Simulation summary

AgAuBr$_6$ in R-3 by BEEF-vdW (remark: without LO-TO splitting) -> highest phonon wavenumber at q = 0 (without LO–TO splitting) 180 cm-1